First-principles data

| Compound | System | Functional | Remark | Segregation energy from a substitutional site in bulk Rh (negative if bound) (most stable site) [eV] |
|---|---|---|---|---|
| phosphorus at the [1-10] tilt Σ11 (113) symmetric coincidence-site-lattice grain boundary in FCC Rh | A = 0.84 nm² per solute | r2SCAN | this method missed its lab check | -0.78 |